First-principles data

Ta substituting for In in InTe (Fm-3m) (1 in 16) was studied in MS1, where its DOS within ~0.4 eV of E_F equals 0.428 states/eV per atom. Within DD-RSH-CAM, Hf at the Lu position (Hf_Lu) in lutetium aluminum garnet (LuAG) (1 in every 12 substituted) is found to have a calculated largest E_g near the Fermi energy of 5.801 eV, a calculated highest occupied to lowest unoccupied eigenvalue gap of 2.570 eV, a total spin magnetic moment of the cell of 1 μB and a maximum site-projected spin moment of 0.424 μB. When undoped Lu3Al5O12 (garnet, Ia-3d) is measured, the band gap is 7.0 eV. A neutral Sn antisite on the S site (Sn_S) (site 4 of 7) in S7Sn4Te (Pm) (calculated in a cell of 24 atoms) was studied in rev-vdW-DF2, where its DOS within ~0.4 eV of E_F equals 0.227 states/eV per atom. the Fe2La2NP2 (110) surface (C2/m) (10.4 Å thick film) was studied in r²SCAN, where its work function φ equals 2.06 eV. Within PBEsol+D3(BJ), F6SnSr (Fm-3m) (remark: without LO-TO splitting) is found to have a maximum zone-center phonon frequency (no LO-TO splitting) of 597 1/cm. Within r2SCAN+D4, Cd2Mg2STe3 (Cm) is found to have a volume per atom of 31.2 Å3/atom. Within MACE-MPA-0 (machine-learned potential), Ni2AuGa (Pmma) is found to have a modulus of rigidity (Hill average) of 40.32 GPa, an E_VRH of 111.0 GPa, a Poisson's ratio from the Hill-averaged bulk and shear moduli of 0.377, a longitudinal wave velocity of the polycrystalline aggregate of 4.126 km s⁻¹, a transverse acoustic velocity v_T in polycrystalline form of 1.835 km s⁻¹ and a Debye temperature Θ_D from the average sound velocity of 260.1 K. Within r²SCAN, a neutral Ni vacancy (site 1 of 2) in Ni2AgCuAl6 (P3m1) (40-atom cell) is found to have a DOS within ~0.4 eV of E_F of 0.204 states/eV per atom. the AlMgScY (110) surface (F-43m) (5.0 Å thick film) was studied in PBEsol, where its DOS within ~0.2 eV of E_F equals 1.644 states/eV per atom. Within LDA, vanadium at the Ti position in NiAs-type titanium monoselenide (P6_3/mmc) (1 in every 18 substituted) is found to have a DOS within ~0.4 eV of E_F of 0.748 states/eV per atom. Within r2SCAN+D3(BJ), Ba2N (R-3m) is found to have a DOS within ~0.2 eV of E_F of 0.527 states/eV per atom and an average electron speed at the Fermi level of 3.129 10⁵ m/s. The (001) face of dicalcium silicate (Ca2SiO4) (C2/c) (14.9 Å thick film) was studied in HISS, where its E_vac − E_CBM equals 1.87 eV.